DFT results

At the PET-OMAD-S (machine-learned potential) level, In₃Al₄P₇ [R3m, rhombohedral] ([1-100] axis strained by +3.6%, remaining dimensions unchanged) shows an E_strained − E_unstrained of 11.32 meV/atom and an applied uniaxial stress (σ > 0 for tension) of 4.374 GPa.